Calculated properties

Formula & Case & Theory & Theoretical band gap E_g [eV] \\
\hline
Ga2O3 & (100) film, about 12 Å thick, with Al for the outermost Ga & HSE06@PBE & 4.33 \\